Simulation summary

HSE06+BSE predicts that wurtzite-derived Mg2PN3 has an Eb^exc of the direct-exciton ground state of 0.629 eV and a refractive index at λ = 589 nm from the Bethe–Salpeter equation of 2.127.

G0W0+BSE predicts that NaLiTa2O6 [No. 146] (1/1 SL) has an Eb^exc of the direct-exciton ground state of 0.574 eV, a lowest bright exciton energy of 4.556 eV and a refractive index at λ = 589 nm from the Bethe–Salpeter equation of 2.261.

G0W0+BSE gives SiGeO4 [No. 17] (2/2 SL) an Eb^exc of the direct-exciton ground state of 1.758 eV, a lowest bright exciton energy of 6.373 eV and a refractive index at λ = 589 nm from the Bethe–Salpeter equation of 1.565.

HSE06+BSE gives delafossite silver aluminate [No. 166] an Eb^exc of the direct-exciton ground state of 0.393 eV, a lowest bright exciton energy of 3.914 eV and a refractive index at λ = 589 nm from the Bethe–Salpeter equation of 2.466.

HSE06+BSE predicts that scheelite hafnium germanate has an Eb^exc of the direct-exciton ground state of 0.437 eV, a lowest bright exciton energy of 5.855 eV, a strong-absorption onset (α = 10 μm⁻¹) of 5.707 eV, a reflectance (589 nm) of 12.77 % and a n at 589 nm of 2.112.

HSE06+BSE gives LaLuV2O8 [I-4m2] (1 + 1 superlattice) (remark: doubtful) an Eb^exc of the direct-exciton ground state of 1.124 eV, a lowest bright exciton energy of 3.884 eV and a refractive index at λ = 589 nm from the Bethe–Salpeter equation of 2.150.

HSE06+BSE predicts that KHSO3 [No. 2] has an Eb^exc of the direct-exciton ground state of 2.259 eV, a lowest bright exciton energy of 4.423 eV and a refractive index at λ = 589 nm from the Bethe–Salpeter equation of 1.688.

HSE06+BSE gives LuKF4 [No. 123] (remark: doubtful) an Eb^exc of the direct-exciton ground state of 4.126 eV and a lowest bright exciton energy of 5.155 eV.